First-principles data

| Formula | Space group | Theory | Remark | Result |
|---|---|---|---|---|
| LaPd2Ga | P63/mmc | PET-MAD-S 1.6 (machine-learned potential) | - | lowest optical phonon at the zone centre (negative if imaginary) 50.39 cm⁻¹ |
| YSc4N5 | C2/m | DFT-PBEsol | - | lowest optical phonon at the zone centre (negative if imaginary) 182.7 cm⁻¹ |
| Ag5Cu | P-3m1 | EAM (force field) | - | lowest optical phonon at the zone centre (negative if imaginary) 37.22 cm⁻¹ |
| Rh3Cu | R-3m | DFT-PBEsol | - | lowest optical phonon at the zone centre (negative if imaginary) 90.09 cm⁻¹ |
| Ir4Rh4Ni | I4/mmm | PET-OMat-S (machine-learned potential) | - | lowest optical phonon at the zone centre (negative if imaginary) 119.6 cm⁻¹ |
| ordered Mg0.4Zn0.6S0.8Se0.2 | Cm | MACE-MPA-0 (machine-learned potential) | - | lowest optical phonon at the zone centre (negative if imaginary) 58.53 cm⁻¹ |
| Sc2RuCo | P4/mmm | PET-OMat-S (machine-learned potential) | - | lowest optical phonon at the zone centre (negative if imaginary) 136.9 cm⁻¹ |
| Mg2PbF6 | P-31m | DFT-PBEsol | - | lowest optical phonon at the zone centre (negative if imaginary) 83.93 cm⁻¹; mean electronic relative permittivity 2.432; long-wavelength refractive index (mean over directions) 1.559; birefringence (extraordinary less ordinary index) 0.017 |
| Pb3Sn3S2Se4 | P-3m1 | DFT-PBEsol | - | lowest optical phonon at the zone centre (negative if imaginary) 31.59 cm⁻¹ |
| ScPdP | Pnma | MACE-MPA-0 (machine-learned potential) | - | lowest optical phonon at the zone centre (negative if imaginary) 80.54 cm⁻¹ |
| Ti6Ga2C | Fm-3m | PET-OMat-S (machine-learned potential) | - | lowest optical phonon at the zone centre (negative if imaginary) 121.3 cm⁻¹ |
| Na4BaAs2 | R-3m | PET-OMAD-S+D3(BJ) (machine-learned potential) | - | lowest optical phonon at the zone centre (negative if imaginary) 73.97 cm⁻¹ |
| Hf2CoSi2 | C2/m | DFT-PBEsol | - | lowest optical phonon at the zone centre (negative if imaginary) 91.04 cm⁻¹ |
| NbVO5 | P21/m | DFT-PBEsol | - | lowest optical phonon at the zone centre (negative if imaginary) 40.87 cm⁻¹ |
| Ba2SrIn | I-4 | PET-OMat-S (machine-learned potential) | - | lowest optical phonon at the zone centre (negative if imaginary) 24.26 cm⁻¹ |
| Sc6Sn2Si | P-62m | PET-OMAD-S (machine-learned potential) | - | lowest optical phonon at the zone centre (negative if imaginary) 93.83 cm⁻¹ |
| TiFe2Al5 | I4/mmm | MACE-MPA-0 (machine-learned potential) | doubtful: it relaxed to a cell whose proportions differ from the given one's by over 8% | lowest optical phonon at the zone centre (negative if imaginary) 166.8 cm⁻¹ |
| Cs2SrZn2S4 | C2/m | PET-OMat-S (machine-learned potential) | - | lowest optical phonon at the zone centre (negative if imaginary) 39.46 cm⁻¹ |
| ZrNbAlC | P-3m1 | DFT-PBEsol | - | lowest optical phonon at the zone centre (negative if imaginary) 75.69 cm⁻¹ |
| Y3GeTe2 | C2/m | DFT-PBEsol | - | lowest optical phonon at the zone centre (negative if imaginary) 64.39 cm⁻¹ |
| IrNiSn4 | P4/mmm | MACE-MPA-0 (machine-learned potential) | - | lowest optical phonon at the zone centre (negative if imaginary) 70.28 cm⁻¹ |
| Ti4Fe2As3 | Amm2 | DFT-PBEsol | - | lowest optical phonon at the zone centre (negative if imaginary) 122.2 cm⁻¹ |
| Mg8PdAu2 | Immm | DFT-PBEsol | - | lowest optical phonon at the zone centre (negative if imaginary) 52.18 cm⁻¹ |
| MgTi5N6 | C2/m | SevenNet-0 (machine-learned potential) | - | lowest optical phonon at the zone centre (negative if imaginary) 141.8 cm⁻¹ |